Computed values

CsBrClF (P63mc, no. 186)
functional: DFT (r2SCAN)
formation energy per atom: -1.60 eV per atom